the gas-phase dissociative electron attachment e⁻ + FeCl(CO)3 → Fe(CO)3⁻ + Cl by CCSD(T)//ωB97X-D3(BJ) (remark: not checked against measurements; some of this molecule's thresholds have a large triples correction; a ground state's spin is unsure; spin-contaminated) → thermochemical threshold energy at 0 K 1.85 eV